{"compound": "bare Ni(111)", "system": "adsorbed product of the step N2H4 → NH2* + NH2* (N2H4 dissociates at its N-N bond), coverage 1.20 per nm²", "method": "r2SCAN on r2SCAN+rVV10 geometries", "remark": "the product may have lower forms", "surface work function in the presence of the adsorbate [eV]": 4.04}